Calculated properties

r²SCAN with HSE06 band edges gives a substitutional carbon impurity at the selenium site (C_Se) in ordered Mg0.25Zn0.75Se (space group P-43m, No. 215) (an ordered alloy) (remark: a charge may not be stable; the host's gap may be too narrow) a transition level above valence band (+3/+1) of 0.14 eV and a transition level below conduction band (+3/+1) of 2.50 eV. DD-RSH-CAM predicts that a substitutional nitrogen impurity at the oxygen site (N_O) in B-Ta2O5 (on the 8f site with 2 Ta neighbours at a mean 1.92 Å) (remark: an unsure finite-size correction; this method missed its lab check) has a transition level above valence band (+5/+4) of 2.73 eV and a transition level below conduction band (+5/+4) of 2.91 eV. r²SCAN predicts that C on Al's site in wurtzite AlN (space group P63mc) (net spin 1 μB at charge +2 and 0 μB at charge +1) (remark: one charge would lose its carrier to a band; this method missed its lab check) has a transition level above valence band (+2/+1) of -0.12 eV and a transition level below conduction band (+2/+1) of 5.02 eV. HSE predicts that a substitutional antimony impurity at the gallium site (Sb_Ga) in ordered Ga0.875Al0.125As (space group F-43m, No. 216) (an ordered alloy, on the 4a site with 4 As neighbours at a mean 2.46 Å) (remark: spin-orbit coupling matters here, and is left out) has a transition level above valence band (+2/+1) of 0.85 eV, a transition level below conduction band (+2/+1) of 0.64 eV, a transition level above valence band (+1/0) of 1.21 eV and a transition level below conduction band (+1/0) of 0.27 eV. HSE predicts that a substitutional chlorine impurity at the tellurium site (Cl_Te) in ordered Mg0.75Cd0.25Te (space group P-43m, No. 215) (an ordered alloy) (remark: spin-orbit coupling matters here, and is left out; the host's gap may be too narrow; this method missed its lab check) has a transition level above valence band (+1/-1) of 2.35 eV and a transition level below conduction band (+1/-1) of 0.40 eV. HSE gives interstitial O in amorphous Ga-Zn oxide (Ga:Zn = 2:1) (at a site where it rests at charge 0 as a peroxide ion, with O bonded to Ga at 1.95 Å, Zn at 2.03 Å, Ga at 2.03 Å, and O bonded to Ga at 1.99 Å, Zn at 2.22 Å) (remark: a learned potential made the glass; not checked against measurements, and a related check on crystals missed; one site in one model; includes a lasting rearrangement of the glass) a transition level above valence band (0/-2) of 1.38 eV. HISS gives the silicon–vacancy pair (Si_C–Va_C) in diamond (C) (net spin 1 μB at charge +1 and 2 μB at charge 0) (remark: this method missed its lab check) a transition level above valence band (+1/0) of 0.07 eV and a transition level below conduction band (+1/0) of 5.95 eV. r²SCAN predicts that the chlorine-scandium pair (Cl_C–Sc_Si) in 4H-SiC (space group P63mc, No. 186) (in its lowest form at each charge) (remark: not checked against measurements) has a transition level above valence band (+2/+1) of 1.70 eV, a pressure coefficient of the transition level's height above the valence band (+2/+1) of 7 meV/GPa and a pressure coefficient of the transition level's depth below the conduction band (+2/+1) of -5 meV/GPa. HISS predicts that the fluorine-tin pair (F_O–Sn_Si) in α-quartz SiO2 (net spin 1 μB at charge 0 and 0 μB at charge -1, in a metastable form at charge 0) (remark: it has rearranged away from the named sites; this method missed its lab check) has a transition level above valence band (0/-1) of 5.01 eV and a transition level below conduction band (0/-1) of 3.97 eV. HSE gives a platinum interstitial defect (Pt_i) in Al7BN8 (space group Cm, No. 8) (an ordered alloy) (remark: a lower state may be missing; spin-orbit coupling matters here, and is left out; less sure for a partly filled d or f shell; the host's gap may be too narrow; this method missed its lab check) a transition level above valence band (0/-2) of 4.58 eV and a transition level below conduction band (0/-2) of 0.47 eV. HSE gives the magnesium-zirconium pair (Mg_Sc–Zr_Sc) in cubic Sc2O3 (in its lowest form at each charge) (remark: the pair may not be bound; not checked against measurements) a transition level above valence band (0/-2) of 5.42 eV, a pressure coefficient of the transition level's height above the valence band (0/-2) of 18 meV/GPa and a pressure coefficient of the transition level's depth below the conduction band (0/-2) of -10 meV/GPa. DD-RSH-CAM gives a gold interstitial defect (Au_i) in zinc tin oxide Zn2SnO4 (space group P4122, No. 91) (remark: a lower state may be missing; the guest may have taken a host atom's site; spin-orbit coupling matters here, and is left out; less sure for a partly filled d or f shell; an unsure finite-size correction; the carriers may be the host's own; a charge may not be stable; the host's gap may be too wide; this method missed its lab check) a transition level above valence band (+5/+4) of 1.09 eV and a transition level below conduction band (+5/+4) of 3.69 eV.